First-principles data

When tetragonal Ti3Mn2Pd in P4/mmm, #123 is calculated with r2SCAN, the mean atomic volume is 13.8 Å³/atom.